Compound & System & Theory & Si-H distance (bond to the leaving group) [Å] & Si-O distance (new bond) [Å] & Angle between the new bond and the bond to the leaving group [degrees] \\
\hline
intermediate in the aqueous oxidation of the Si-H bond of SiH(GeH3)2-H (a cluster model of SiGe) by H2O2 with NH3 & 3 further explicit waters, etchant at 1 mol/L, its parts already together, multistep oxidation; at this point: adduct & B3LYP-D4/C-PCM & 1.492 & 1.890 & 91 \\